DFT results

[r2SCAN+rVV10] Mn2ZnSb2 (P42/nmc): heat of formation = -0.1 eV atom⁻¹